First-principles data

SiH₃SiH₂ adsorbed on the Br-precovered Si-terminated C54-TiSi₂(111) surface (8.8 Br/nm²), surface cell area 1.36 nm² / RPBE//rev-vdW-DF2 (remark: the same calculation in rev-vdW-DF2 missed its lab check on clean surfaces; the surface itself rearranges; the layer rearranges into a higher form than its reference, and a lower one may exist; an adsorbed state may be short-lived; the layer has a lower arrangement that the search missed; the search may have missed a lower arrangement of the layer; may include a further rebuilding of the surface; the layer is metastable) / ΔE_form (ref. SiH₄(g) and H₂(g)): 1.72 eV / adsorption energy penalty vs. the clean surface (positive = weaker binding): 1.60 eV
Si(100)-2×1:H, with a single H on every dimer atom, reaction Si-H* + GeH4 → Si-GeH3* + H2, 1.18 nm² slab cell, gas phase at 10 Pa / transition-state theory on HSE06-D3(BJ)//r2SCAN+rVV10 (remark: r2SCAN+rVV10 missed its lab check on sticking probabilities; a lower path may exist; an upper limit; with estimated vibrations) / log10 of the site-normalised net rate (s⁻¹) at 150 °C, parallel reactions not considered: -22.7 / log10 of the site-normalised net rate (s⁻¹) at 250 °C, parallel reactions not considered: -17.9 / log10 of the site-normalised net rate (s⁻¹) at 350 °C, parallel reactions not considered: -14.6 / log10 of the site-normalised net rate (s⁻¹) at 450 °C, parallel reactions not considered: -12.2
gas-phase reaction SiF2(CH3)2 → SiF2(CH2)(CH3) + H / optB88-vdW//PBE0-D3(BJ) (remark: not checked against measurements) / enthalpy change for the reaction at 298 K: 422.6 kJ mol⁻¹
Cu vacancy in the (311) surface of fcc Cu, ideal unreconstructed surface, larger cell, N_sites = 165 / RPBE (remark: the same calculation in r2SCAN missed its lab check on pure metals' adatoms) / migration barrier along [01̄1]: 0.48 eV / migration barrier perpendicular to [01̄1]: 0.79 eV
the gas-phase dissociative ionization e⁻ + ZnFI → ZnI + F⁺ + 2 e⁻ / CCSD(T)//ωB97X-D3(BJ) (remark: not checked against measurements) / 0 K thermochemical threshold energy: 22.53 eV
hydroxylated m-ZrO₂(1̄11) surface (4.5 bridging OH/nm²), reaction O-H* + HfCp(OMe)3 → O-Hf(OMe)3* + CpH (HfCp(OMe)3 = (cyclopentadienyl)trimethoxohafnium), 1.33 nm² supercell / optB88-vdW//r2SCAN+rVV10 (remark: r2SCAN+rVV10 missed its lab check on barriers) / ETS relative to the separated reactants: -2.58 eV
Sr-doped polar orthorhombic ZrO₂ (Pca2₁) with Sr on 9.38% of cation sites and charge-compensating vacancies on 4.69% of O sites, mechanically free, single Zr₂₉Sr₃O₆₁ SQS, monodomain, long axis as 1, polarization as 3, sign of P taken from the fluorite reference / HSE (remark: not checked against measurements; the polar phase is strongly distorted) / elastic constant C44: 68 GPa / elastic constant C55: 51 GPa / elastic constant C66: 76 GPa
R3m InGaZnO₄ with 11.1% of the In atoms replaced by Nb (1.4×10²¹ cm⁻³), Ga and Zn on separate crystal planes, periodically arranged neutral dopants, cell fixed to the undoped r2SCAN one, site point group m, spin-orbit interaction omitted / LAK on r2SCAN geometries (remark: not checked against measurements; another form is close in energy, and other methods may prefer it) / Fermi level relative to the conduction band minimum of the undoped host at the same electron concentration with a jellium background: 1.312 eV
SiMeCl3 adsorbed on bare α-Al2O3(0001), intact molecule, surface coverage 0.73 nm^-2 / r2SCAN+rVV10 (remark: at best metastable, as a reacted form is lower in r2SCAN+rVV10) / sum of the net atomic Bader charges over the adsorbate: 0.00 e / E_vac(after adsorption) − E_vac(before adsorption): -0.29 eV
the reaction CH2* → CH* + H* on Al-terminated γ-TiAl(110) / harmonic transition-state theory on r2SCAN+rVV10//rev-vdW-DF2 (remark: the same calculation in rev-vdW-DF2 missed its lab check on barriers; the slab's lower magnetic state isn't used) / log10 of the forward rate constant in s⁻¹ at 200 °C: 9.2 / log10 of the forward rate constant in s⁻¹ at 300 °C: 9.9 / log10 of the forward rate constant in s⁻¹ at 400 °C: 10.4 / log10 of the reverse reaction rate per site in s⁻¹ at unit coverages and 300 °C: 5.4
amorphous 3:1:1 indium-gallium-zinc oxide, In atom (bonded to 6 O at 2.06 to 2.51 Å), sample 2, generated by quenching, no defect introduced / r2SCAN with semicore states (remark: such values missed their lab check, which had only other elements; a learned potential made the glass) / quadrupole coupling constant C_Q of ¹¹⁵In: -292 MHz
LaPd₂Ge₂ in I4/mmm, #139, r²SCAN geometry / PBEsol + Boltzmann transport with a constant mean free path (remark: the same calculation in r2SCAN missed its lab check) / apparent carrier density 1/(e·abs(⟨RH⟩)) at 295 K: 9.89 ×10²² cm⁻³ / Hall mobility per nm of mean free path at 295 K: 0.516 cm2/V·s
the reaction Ru(C2H5)* → Ru* + C2H5* on Ru(0001) / optB88-vdW//rev-vdW-DF2 (remark: the same calculation in rev-vdW-DF2 missed its lab check) / activation energy from the adsorbed reactant: 0.54 eV
LuCoGe₂ in Cmcm, #63, r2SCAN-relaxed structure, a < c < b / r2SCAN + Boltzmann transport with a constant relaxation time (remark: this method missed its lab check on Hall coefficients for a constant mean free path; so anisotropic that a polycrystal's value can lie far from the mean) / ordinary low-field Hall coefficient RH for B ∥ a at 295 K (negative for electrons): 2.79 ×10⁻¹⁰ m³/C / normal Hall coefficient at 295 K (low field along b, negative for n-type conduction): 0.457 ×10⁻¹⁰ m³/C / low-field ordinary Hall coefficient RH at 295 K for B ∥ c: 1.31 ×10⁻¹⁰ m³/C / orientation-averaged normal Hall coefficient at 295 K (low field, negative for n-type conduction): 1.52 ×10⁻¹⁰ m³/C
bare (110)-oriented molybdenum surface, Cl atom (bonded to 3 Mo of the surface; one of 3 alike) of the adsorbed product of the step MoCl3* → MoCl2* + Cl* (earlier: MoCl5 dissociates at its bond to Cl, then the fragment gives Cl to the face), adsorbed at a surface density of 0.89 × 10¹⁴ per cm² / r2SCAN on r2SCAN+rVV10 geometries (remark: the product may have lower forms) / ground-state QTAIM charge of Cl: -0.64 e / QTAIM charge of Cl in the presence of the core hole, including the hole's charge: -0.11 e / adsorbate Bader electron gain in the core-hole state (overstates charge transfer): 0.54 / spread of initial-state Cl 2p3/2 binding-energy shifts over like sites (maximum minus minimum): 0.12 eV
gallium atom replacing indium in a free-standing InSe monolayer / r2SCAN+rVV10 (remark: such values missed their lab check) / (1+/0) donor level above the valence band: -0.26 eV / donor ionization energy (1+/0): 2.33 eV / ε(+1/0) − E_vac: -6.53 eV